Computed values

Crystal & System & Theory & Remark & Vertical level above valence band of amorphous In2O3 (charge +1 to +2) [eV] & Relaxation energy after the vertical transition (charge +1 to +2) [eV] & Mass-weighted displacement ΔQ between the charge states (+2/+1) [amu^½ Å] \\
\hline
an O vacancy near the interface of amorphous HfO2 on amorphous In2O3 & 0.6 Å into the amorphous In2O3 from interface 1, at a site bonded to 1 Hf + 2 In & hybrid DFT (HSE06) & one site in one model; one charge is only metastable; the glass itself may hold the carrier; a lower state of another sort isn't counted; a lower structure may be missing; this method missed its lab check; includes rebonding & 0.95 & 1.88 & 12.0 \\